## a free-standing (100) film of 6 cation layers cut from α-PbO2-type (Pbcn) GeO2, indexed on a 4.3 × 5.3 × 4.8 Å cell, with 1 HF taken up on each face per 25 Å² cell
r²SCAN+rVV10 results
remark: not checked against measurements
mean bond length in cation layer 1 (counted from the surface, mean of both faces): 1.847 Å
mean bond length in cation layer 2 (counted from the surface, mean of both faces): 1.885 Å
mean bond length in cation layer 3 (counted from the surface, mean of both faces): 1.891 Å